First-principles data

We ran r²SCAN+rVV10 on C₂₆H₁₆N₈O₂ (space group P1̄, no. 2) and found that its electrons per atom (filled shells, C 2p) is 2.6, its band centre from the valence band top (filled shells, C 2p) is -5.47 eV, its electrons per atom (filled shells, H 1s) is 0.6, its band centre from the valence band top (filled shells, H 1s) is -6.66 eV, its electrons per atom (filled shells, O 2p) is 4.7 and its band centre from the valence band top (filled shells, O 2p) is -5.25 eV.

When Y₃CrAl₃Ge₂ (space group P6̄2m, no. 189) is calculated with r2SCAN, the electrons per atom (filled shells, Y 4d) is 2.2, the band centre from the Fermi level (filled shells, Y 4d) is -2.52 eV, the electrons per atom (filled shells, Cr 3d) is 5.1, the band centre from the Fermi level (filled shells, Cr 3d) is -2.13 eV, the electrons per atom (filled shells, Al 3p) is 2.2 and the band centre from the Fermi level (filled shells, Al 3p) is -3.22 eV.

When Ag₆AuGe (space group Amm2, no. 38) is calculated with r2SCAN, the electrons per atom (filled shells, Ge 4p) is 3.2 and the band centre from the Fermi level (filled shells, Ge 4p) is -3.50 eV.

We ran r2SCAN on Sc4Co5Al (space group P4/mmm) and found that its electrons per atom (filled shells, Sc 3d) is 2.0, its band centre from the Fermi level (filled shells, Sc 3d) is -1.84 eV, its electrons per atom (filled shells, Co 3d) is 7.9, its band centre from the Fermi level (filled shells, Co 3d) is -1.77 eV, its electrons per atom (filled shells, Al 3p) is 2.5 and its band centre from the Fermi level (filled shells, Al 3p) is -3.52 eV.

When La2Cu15Zn2 (space group R-3m) is calculated with r2SCAN, the electrons per atom (filled shells, Zn 3d) is 10 and the band centre from the Fermi level (filled shells, Zn 3d) is -7.70 eV.

We ran r2SCAN on Mg3Rh4Sn4 (space group Immm) and found that its electrons per atom (filled shells, Rh 4d) is 8.7, its band centre from the Fermi level (filled shells, Rh 4d) is -2.43 eV, its electrons per atom (filled shells, Sn 5s) is 1.4, its band centre from the Fermi level (filled shells, Sn 5s) is -7.67 eV, its electrons per atom (filled shells, Sn 5p) is 2.7 and its band centre from the Fermi level (filled shells, Sn 5p) is -3.63 eV.

When Ta12Sn3Sb (space group Pmmm) is calculated with r2SCAN, the electrons per atom (filled shells, Sb 5s) is 1.4, the band centre from the Fermi level (filled shells, Sb 5s) is -10.95 eV, the electrons per atom (filled shells, Sb 5p) is 3.4 and the band centre from the Fermi level (filled shells, Sb 5p) is -4.57 eV.

We ran r2SCAN on Zr₅Sb (space group C2/m, no. 12) and found that its electrons per atom (filled shells, Zr 4d) is 3.1, its band centre from the Fermi level (filled shells, Zr 4d) is -1.42 eV, its electrons per atom (filled shells, Sb 5s) is 1.5, its band centre from the Fermi level (filled shells, Sb 5s) is -10.33 eV, its electrons per atom (filled shells, Sb 5p) is 3.7 and its band centre from the Fermi level (filled shells, Sb 5p) is -3.80 eV.

When C12H8CdI2N4O (space group P21) is calculated with r²SCAN+rVV10, the electrons per atom (filled shells, Cd 4d) is 10, the band centre from the valence band top (filled shells, Cd 4d) is -7.08 eV, the electrons per atom (filled shells, C 2p) is 2.6, the band centre from the valence band top (filled shells, C 2p) is -5.46 eV, the electrons per atom (filled shells, O 2p) is 3.9 and the band centre from the valence band top (filled shells, O 2p) is -6.47 eV.

When KTmSnCl₆ (space group P312, no. 149) is calculated with r²SCAN+rVV10, the electrons per atom (filled shells, K 3p) is 6.0, the band centre from the valence band top (filled shells, K 3p) is -12.24 eV, the electrons per atom (filled shells, Tm 5d) is 1.7, the electrons per atom (filled shells, Sn 5s) is 2.0, the band centre from the valence band top (filled shells, Sn 5s) is -4.18 eV and the electrons per atom (filled shells, Sn 5p) is 1.3.

When SrLaIn₂ (space group P2₁/m, no. 11) is calculated with r2SCAN, the electrons per atom (filled shells, In 5p) is 2.5 and the band centre from the Fermi level (filled shells, In 5p) is -1.29 eV.

We ran r2SCAN on LaFeNi (space group Imma, no. 74) and found that its electrons per atom (filled shells, La 5d) is 2.6, its band centre from the Fermi level (filled shells, La 5d) is -2.47 eV, its electrons per atom (filled shells, La 4f) is 0.2, its band centre from the Fermi level (filled shells, La 4f) is -1.71 eV, its electrons per atom (filled shells, Ni 3d) is 8.8 and its band centre from the Fermi level (filled shells, Ni 3d) is -2.07 eV.

We ran r²SCAN+U on SrLa2Co3O9 (space group P-1) and found that its electrons per atom (filled shells, La 5d) is 1.1, its band centre from the Fermi level (filled shells, La 5d) is -3.08 eV, its electrons per atom (filled shells, La 4f) is 0.2, its band centre from the Fermi level (filled shells, La 4f) is -2.10 eV, its electrons per atom (filled shells, Co 3d) is 7.0 and its band centre from the Fermi level (filled shells, Co 3d) is -3.64 eV.

When HfPdAu (space group Cmmm, no. 65) is calculated with r2SCAN, the electrons per atom (filled shells, Hf 5d) is 3.0, the band centre from the Fermi level (filled shells, Hf 5d) is -3.02 eV, the electrons per atom (filled shells, Pd 4d) is 9.2, the band centre from the Fermi level (filled shells, Pd 4d) is -3.29 eV, the electrons per atom (filled shells, Au 5d) is 9.5 and the band centre from the Fermi level (filled shells, Au 5d) is -5.50 eV.

When Au2GaGe (space group R3m) is calculated with r2SCAN, the electrons per atom (filled shells, Au 5d) is 9.6, the band centre from the Fermi level (filled shells, Au 5d) is -5.04 eV, the electrons per atom (filled shells, Ga 4s) is 1.5, the band centre from the Fermi level (filled shells, Ga 4s) is -6.18 eV, the electrons per atom (filled shells, Ga 4p) is 2.0 and the band centre from the Fermi level (filled shells, Ga 4p) is -4.32 eV.

We ran r2SCAN on TmMoO4F (space group P21/c) and found that its electrons per atom (filled shells, F 2p) is 5.6 and its band centre from the valence band top (filled shells, F 2p) is -2.55 eV.